Simulation summary

According to PBEsol+DMFT, gamma-manganous sulfide (remark: not the ground state) has a calculated band gap of 1.36 eV.
At the DFT-r2SCAN level, MgCdZn2Se2S2 in Cm shows a lowest optical phonon at the zone centre (negative if imaginary) of 41.78 cm⁻¹, a mean electronic relative permittivity of 5.398 and a long-wavelength refractive index (mean over directions) of 2.323.
At the PET-OMAD-S (machine-learned potential) level, Sc3Pd2Al4 intermetallic in #174 shows a lowest optical phonon at the zone centre (negative if imaginary) of 119.0 cm⁻¹.
According to PET-OMat-S (machine-learned potential), Pd8Zn2P in C2/m (remark: without LO-TO splitting) has a top optical phonon of 397 cm⁻¹.